formula	space group	method	result
LiZn4N3	R-3m	r2SCAN	heat of formation -0.11 eV/atom
Cu3NbTeSe3	R3m, No. 160	r²SCAN with spin-orbit coupling	proportion of conduction band edge spin polarization along one axis, r2SCAN meta-GGA 70 %; overall uniaxial spin fraction at the conduction band minimum in r²SCAN 45 %; valley splitting at the valence band maximum (r2SCAN) 0.000 meV
CmCl3	P6_3/m, No. 176	LDA	inverse absorption coefficient α⁻¹ at 30.4 nm from time-dependent density functional theory 36.7 nm; inverse absorption coefficient α⁻¹ at 58.4 nm from time-dependent density functional theory 10.6 nm; TDDFT reflectance at 30.4 nm 0.57 %; TDDFT reflectance at 58.4 nm 7.5 %; attenuation length at λ = 30.4 nm normalized to its value at λ = 58.4 nm 3.5
Sr3PbO4	R3m, No. 160	HSE06	calculated bandgap energy 2.88 eV